First-principles data

Compound  Symmetry  Case  Functional  Result
ScCo6Al5  Cmmm  (010) surface, ending in Co2Al2 over Co2Al2 and, on the other side, ending in ScCo2Al over Co2Al2  r²SCAN  mean surface energy γ 2.18 J m⁻²; directionally averaged mean tensile surface stress f 2.7 N/m
AuTa14S2  R-3, No. 148  (10-11) facet, terminated by Ta over Au and, on the other side, terminated by Ta over Ta and S  r²SCAN  mean surface energy γ 2.43 J m⁻²; directionally averaged mean tensile surface stress f 2.5 N/m
MnNdB4  Pbam, No. 55  (100) facet, terminated by B (out of NdMnB) over B, NdMn (out of NdMnB) and B  r²SCAN  mean surface energy γ 2.52 J m⁻²; directionally averaged mean tensile surface stress f 1.3 N/m
La2Pt3Ge  Pmm2  (111) surface, ending in PtGe over 2 La and, on the other side, ending in Pt over Pt and 2 La  r²SCAN  mean surface energy γ 0.95 J m⁻²; directionally averaged mean tensile surface stress f 0.9 N/m
Ag2Te3S  Cc, No. 9  (13-2) facet, terminated by TeS2 over Ag4Te5 and, on the other side, terminated by Ag4Te5 over TeS2  r2SCAN+rVV10  mean surface energy γ 0.44 J m⁻²; directionally averaged mean tensile surface stress f 0.4 N/m
CoW2B2  Immm, No. 71  (011) facet, terminated by Co over WB and, on the other side, terminated by WB over WB  r²SCAN  mean surface energy γ 3.95 J m⁻²; directionally averaged mean tensile surface stress f 4.2 N/m
InAu2Sc  Fm-3m, No. 225  (111) facet, terminated by In over Au and, on the other side, terminated by Au over Sc  r²SCAN  mean surface energy γ 1.12 J m⁻²; directionally averaged mean tensile surface stress f 1.6 N/m
LaNi3Al9  R32  (10-11) surface, ending in half a plane of Al over Al and Ni  r²SCAN  mean surface energy γ 1.58 J m⁻²; directionally averaged mean tensile surface stress f 1.5 N/m
Ca2ScRh4As3  P-4m2  (100) surface, ending in CaRh2As2 over CaScRh2As and, on the other side, ending in CaScRh2As over CaRh2As2  r²SCAN  mean surface energy γ 1.20 J m⁻²; directionally averaged mean tensile surface stress f 0.3 N/m
C15 Ru2Th  -  (111) facet, terminated by Ru over Th and, on the other side, terminated by Th over 3 Ru  r²SCAN  mean surface energy γ 1.92 J m⁻²; directionally averaged mean tensile surface stress f 4.6 N/m
Bi4Sb3Te  Pm, No. 6  (10-1) facet, terminated by Bi over BiSb2 and, on the other side, terminated by SbTe over 2 Bi  r2SCAN+rVV10  mean surface energy γ 0.37 J m⁻²; directionally averaged mean tensile surface stress f 0.2 N/m
Y4CON2  I4/mmm, No. 139  (001) facet, terminated by Y2N2 over Y2CO and, on the other side, terminated by Y2CO over Y2N2  r²SCAN  mean surface energy γ 1.10 J m⁻²; directionally averaged mean tensile surface stress f 2.4 N/m
MnCoGa2  P4/mmm  (100) surface, ending in 2 Ga over MnCo and, on the other side, ending in MnCo over 2 Ga  r²SCAN  mean surface energy γ 1.83 J m⁻²; directionally averaged mean tensile surface stress f 1.5 N/m
MnSr2Te2F2  P-4m2, No. 115  (201) facet, terminated by Sr over a half-occupied layer of F and Te and, on the other side, terminated by Mn over Te, Sr, a half-occupied layer of F and Te  r²SCAN  mean surface energy γ 0.66 J m⁻²; energy of the lowest unoccupied surface state below the CBM 0.64 eV; directionally averaged mean tensile surface stress f -0.2 N/m
La4GeSb2Se  P2/m, No. 10  (10-1) facet, terminated by La2GeSb over La and, on the other side, terminated by La over SbSe  r2SCAN+rVV10  mean surface energy γ 0.72 J m⁻²; directionally averaged mean tensile surface stress f 0.9 N/m
Ga2Au2MgSr  P-3m1, No. 164  (10-10) facet, terminated by SrMg over AuGa and, on the other side, terminated by AuGa over AuGa  r²SCAN  mean surface energy γ 1.10 J m⁻²; directionally averaged mean tensile surface stress f 0.4 N/m